Computed values

## reaction (Cp)* → cyclo[CCHCHCHCH]* + H* on Si-terminated NiSi2(111) precovered with 7.8 O per nm², in-plane cell area 1.15 nm²
rev-vdW-DF2 results
remark: the layer has a lower arrangement that the search missed; the surface itself rearranges; counts from the reactant's rearranged layer; the search may have missed a lower arrangement of the layer; may include a further rebuilding of the surface
C-H distance in the transition state (breaking bond): 1.66 Å
magnitude of the transition state's imaginary frequency (rigid slab): 1368 cm-1
net Bader charge on the adsorbate in the transition state: -1.07 e
zero-point correction to the forward barrier: -0.19 eV

## cyclo[CCCHCHCHCH]_ads → cyclo[CCCCHCHCH]_ads + H_ads at the Si/Ti-terminated Ti5Si3(0001) surface
rev-vdW-DF2 results
remark: the program warned about an electronic state
C-H distance in the transition state (breaking bond): 1.73 Å
magnitude of the transition state's imaginary frequency (rigid slab): 861 cm-1
net Bader charge on the adsorbate in the transition state: -2.21 e
zero-point correction to the forward barrier: -0.18 eV

## reaction Ru(C6H6)(chd)* → Ru(cyclo[CH2CHCHCHCHCH])(C6H6)* + H* on Ru(10-15) precovered with 1.2 chd per nm², 1.69 nm² cell, chd: 1,3-cyclohexadiene
rev-vdW-DF2 results
remark: DFT didn't follow the whole path
C-H distance in the transition state (breaking bond): 1.11 Å
magnitude of the transition state's imaginary frequency (rigid slab): 203 cm-1
net Bader charge on the adsorbate in the transition state: -0.67 e

## decomposition of surface-bound CH3CHOH to surface-bound CH3COH and hydrogen adatom on Pt(111)
rev-vdW-DF2 results
C-H distance in the transition state (breaking bond): 1.40 Å
magnitude of the transition state's imaginary frequency (rigid slab): 772 cm-1
net Bader charge on the adsorbate in the transition state: 0.22 e
zero-point correction to the forward barrier: -0.17 eV

## (CH3)3CNH2* dissociating to CH3C(CH2)(CH3)NH2* + H* on Rh(111) at 2.5 Me-amd/nm², 1.57 nm² cell, Me-amd: N,N'-dimethylacetamidinate
rev-vdW-DF2 results
C-H distance in the transition state (breaking bond): 1.53 Å
magnitude of the transition state's imaginary frequency (rigid slab): 916 cm-1
net Bader charge on the adsorbate in the transition state: 0.08 e
zero-point correction to the forward barrier: -0.15 eV

## reaction iPr-amd* → CH3CH(CH3)NC(CH3)NC(CH3)CH3* + H* on Al/Cu-terminated θ-CuAl2(101), iPr-amd: N,N'-diisopropylacetamidinate
rev-vdW-DF2 results
remark: the barrier may be too low, as DFT didn't follow the whole path
C-H distance in the transition state (breaking bond): 2.22 Å
magnitude of the transition state's imaginary frequency (rigid slab): 91 cm-1
net Bader charge on the adsorbate in the transition state: -1.36 e
zero-point correction to the forward barrier: -0.21 eV

## the reaction CH3CHO* → CH3CO* + H* on Al/Ru-terminated RuAl(110)
rev-vdW-DF2 results
C-H distance in the transition state (breaking bond): 1.37 Å
magnitude of the transition state's imaginary frequency (rigid slab): 237 cm-1
net Bader charge on the adsorbate in the transition state: -0.86 e
zero-point correction to the forward barrier: -0.05 eV

## the reaction Ir(CH2CHCH2)3* + O* → Ir(CH2CHCH2)2(CH2CHCH)* + OH* on Ir(111) precovered with 5.0 O per nm², 1.61 nm² cell
rev-vdW-DF2 results
remark: the barrier may be too high, as the path starts above the reactants' lowest state
C-H distance in the transition state (breaking bond): 1.30 Å
H-O distance in the transition state (forming bond): 1.45 Å
magnitude of the transition state's imaginary frequency (rigid slab): 906 cm-1
net Bader charge on the adsorbate in the transition state: -0.31 e
zero-point correction to the forward barrier: -0.11 eV

## Ta(CH3)3Cl2* → Ta(CH2)(CH3)2Cl2* + H* on Ta-precovered, Si-terminated TaSi2(10-12) (17.7 Ta/nm²), in-plane cell area 1.53 nm²
rev-vdW-DF2 results
remark: the layer has a lower arrangement that the search missed
C-H distance in the transition state (breaking bond): 1.60 Å
magnitude of the transition state's imaginary frequency (rigid slab): 892 cm-1
net Bader charge on the adsorbate in the transition state: -1.58 e
zero-point correction to the forward barrier: -0.09 eV

## the reaction CH2CCH* → CH2CC* + H* on Al-terminated Ni2Al3(10-11)
rev-vdW-DF2 results
C-H distance in the transition state (breaking bond): 1.98 Å
magnitude of the transition state's imaginary frequency (rigid slab): 586 cm-1
net Bader charge on the adsorbate in the transition state: -2.64 e
zero-point correction to the forward barrier: -0.16 eV

## reaction NiCp2* → Ni(cyclo[CCHCHCHCH])(Cp)* + H* on Ni/Si-terminated NiSi(111) precovered with 5.2 CH3 per nm², in-plane cell area 1.54 nm²
rev-vdW-DF2 results
remark: the barrier may be too high, as the path starts above the reactants' lowest state; the layer rearranges into a higher form than its reference, and a lower one may exist
C-H distance in the transition state (breaking bond): 1.50 Å
magnitude of the transition state's imaginary frequency (rigid slab): 865 cm-1
net Bader charge on the adsorbate in the transition state: -1.28 e
zero-point correction to the forward barrier: -0.19 eV

## elementary step cyclo[CH2CH2CH2CH2CH2]* → cyclo[CH2CH2CH2CH2CH]* + H* on ScSi(010) (Sc/Si termination, lattice parameters c < a < b)
rev-vdW-DF2 results
C-H distance in the transition state (breaking bond): 1.75 Å
magnitude of the transition state's imaginary frequency (rigid slab): 894 cm-1
net Bader charge on the adsorbate in the transition state: -0.78 e
zero-point correction to the forward barrier: -0.23 eV

## the reaction Ti(CH3)Cl3* → Ti(CH2)Cl3* + H* on Al-terminated Al3Ti(110)
rev-vdW-DF2 results
C-H distance in the transition state (breaking bond): 1.75 Å
magnitude of the transition state's imaginary frequency (rigid slab): 1034 cm-1
net Bader charge on the adsorbate in the transition state: -2.40 e
zero-point correction to the forward barrier: -0.17 eV

## HCHO* → HCO* + H* on η2-CuAl(001) (Al/Cu-terminated, axis convention b < c < a)
rev-vdW-DF2 results
C-H distance in the transition state (breaking bond): 1.98 Å
magnitude of the transition state's imaginary frequency (rigid slab): 380 cm-1
net Bader charge on the adsorbate in the transition state: -1.66 e
zero-point correction to the forward barrier: -0.15 eV

## CH3CCHCCH3_ads → CH3CCHCCH2_ads + H_ads on aluminum-terminated NiAl(100)
rev-vdW-DF2 results
C-H distance in the transition state (breaking bond): 1.87 Å
magnitude of the transition state's imaginary frequency (rigid slab): 640 cm-1
net Bader charge on the adsorbate in the transition state: -2.52 e
zero-point correction to the forward barrier: -0.17 eV

## the reaction CH2CHCH2* → CH2CHCH* + H* on Al/Rh-terminated RhAl(110) precovered with 4.0 Al(CH3) per nm², 1.01 nm² cell
rev-vdW-DF2 results
C-H distance in the transition state (breaking bond): 1.61 Å
magnitude of the transition state's imaginary frequency (rigid slab): 752 cm-1
net Bader charge on the adsorbate in the transition state: -0.60 e
zero-point correction to the forward barrier: -0.16 eV

## the reaction Ni(CH2CHCH2)(Cp)* → Ni(CH2CCH2)(Cp)* + H* on Ni-terminated δ-Ni2Si(100) (axes b < a < c) precovered with 13.4 Si per nm², 1.05 nm² cell
rev-vdW-DF2 results
remark: the surface itself rearranges
C-H distance in the transition state (breaking bond): 1.35 Å
magnitude of the transition state's imaginary frequency (rigid slab): 646 cm-1
net Bader charge on the adsorbate in the transition state: -0.79 e
zero-point correction to the forward barrier: -0.23 eV

## the reaction Ta((CH3)3CN)(N(CH3)2)3* → Ta(CH3C(CH2)(CH3)N)(N(CH3)2)3* + H* on N-terminated ε-TaN(10-11)
rev-vdW-DF2 results
C-H distance in the transition state (breaking bond): 1.46 Å
magnitude of the transition state's imaginary frequency (rigid slab): 1010 cm-1
net Bader charge on the adsorbate in the transition state: -0.52 e
zero-point correction to the forward barrier: -0.21 eV

## N(CH3)2* → CH3NCH2* + H* on C-precovered, Si-terminated Mo3Si(110) (8.9 C/nm²), in-plane cell area 1.35 nm²
rev-vdW-DF2 results
remark: the barrier may be too high, as the path starts above the reactants' lowest state; the surface itself rearranges; the layer rearranges into a higher form than its reference, and a lower one may exist; may include a further rebuilding of the surface
C-H distance in the transition state (breaking bond): 1.66 Å
magnitude of the transition state's imaginary frequency (rigid slab): 787 cm-1
net Bader charge on the adsorbate in the transition state: -0.93 e
zero-point correction to the forward barrier: -0.16 eV

## CH3* dissociating into CH2* and H* on Al/Sc-terminated Al3Sc (111) precovered with 8.6 CH3 per square nanometre, in-plane cell area 1.16 nm²
rev-vdW-DF2 results
C-H distance in the transition state (breaking bond): 1.74 Å
magnitude of the transition state's imaginary frequency (rigid slab): 1126 cm-1
net Bader charge on the adsorbate in the transition state: -1.42 e
zero-point correction to the forward barrier: -0.18 eV